Computed values

* BiSbSeTe<sub>2</sub> (R3m, No. 160): B1WC calculated smallest direct gap 0.572 eV